| Crystal | System | Theory | Remark | Result |
|---|---|---|---|---|
| H interstitial near the amorphous La2O3/amorphous HfO2 interface | depth of 6.3 Å in amorphous La2O3 from interface 2, 1 O neighbor(s) in charge state +1, 4 La neighbor(s) in charge state -1 | HISS | one site in one model; a metastable level in HSE06; the H stays a proton, with its electrons on the stack's own atoms; its depth differs with its charge; the same calculation in HSE06 missed its lab check | E(0/-1) − EV, with EV of amorphous La2O3 2.79 eV |
| H interstitial near the amorphous La2O3/amorphous SiO2 interface | depth of 1.8 Å in amorphous La2O3 from interface 2, 1 O neighbor(s) in charge state +1, 3 La neighbor(s) in charge state -1 | TASK | one site in one model; includes a wider rearrangement of the stack; not converged with the cell's size; the same calculation in HSE06 missed its lab check | E(+1/-1) − EV, with EV of amorphous La2O3 2.25 eV |